First-principles data

Interstitial silver (Ag<sub>i</sub>) diffusion in Pd<sub>2</sub>Si (space group #189) was studied in r2SCAN (remark: not checked against measurements; the whole cell distorts, so it may depend on the cell's size), where its migration energy in the (001) plane equals 3.32 eV, its upper bound on the migration barrier for three-dimensional diffusion equals 3.41 eV and its highest saddle-point energy along the Ag diffusion path relative to bulk Ag equals 4.20 eV.